Computed values

HfNb2Sb (hafnium niobium antimonide) in Cmcm, (001) facet, film thickness 7.1 Å by PET-MAD-S 1.6 (machine-learned potential) → surface energy per unit area 2.0 J/m^2